DFT results

Formula	Space group	Case	Functional	Remark	Formation energy from the elements [eV/atom]	measured
ordered RuPSe$_{0.5}$S$_{0.5}$	Pc	superlattice, 2/2 stacking	HSE06	-	-0.7	-
AuCaCuSn$_{2}$	P2/m	superlattice, 1/1 stacking	LDA	doubtful: it includes the strain energy of another functional's geometry	-0.4	-
TaNbPt2Se6Te2	P3m1	1 + 1 superlattice	WC	doubtful: it includes the strain energy of another functional's geometry	-0.5	-
AuLa$_{2}$Si$_{2}$Zn	P-6m2	-	PBEsol	-	-0.8	-
WV2Re2Al	Imm2	1 + 1 superlattice	MACE-MPA-0 (machine-learned potential)	-	0.0	-
ordered In$_{0.25}$Ga$_{0.75}$P$_{0.5}$As$_{0.5}$	P-4m2	-	PBEsol	-	-0.3	-
orthorhombic Cu2GeSe3	Imm2	-	TM	doubtful: it includes the strain energy of another functional's geometry	-0.2	formation enthalpy -174.5 kJ/mol, or -0.3014 eV/atom (298 K, EMF)
ordered PdAl$_{0.5}$Ga$_{0.5}$	P4/mmm	superlattice, 1/1 stacking	LDA	-	-0.8	-
ordered K$_{0.5}$Rb$_{0.5}$CuC$_{2}$	P4/mmm	superlattice, 2/2 stacking	LDA	doubtful: it includes the strain energy of another functional's geometry	0.5	-
ZrNbC	P3m1	1 + 1 superlattice	PET-OMat-S (machine-learned potential)	-	-0.5	-
B2 AlPd	-	-	SevenNet-0 (machine-learned potential)	-	-0.9	AlPd (phase not stated): formation enthalpy -185 kJ/mol
Cr$_{4}$In	I4/m	-	r²SCAN	not the ground state; doubtful	0.5	-
Ni3Sn	Pmmn	-	mBEEF	doubtful: it includes the strain energy of another functional's geometry	-0.2	Ni3Sn (P63/mmc): formation enthalpy -97.3 kJ/mol, or -0.252 eV/atom (298 K)
A15 W3Si	Pm-3n	-	r²SCAN	-	-0.1	-
Fe$_{3}$W	Cmcm	-	RPA@PBEsol	doubtful: it includes the strain energy of another functional's geometry	0.1	-
scandium niobate	P2$_{1}$2$_{1}$2	-	r²SCAN	-	-3.3	-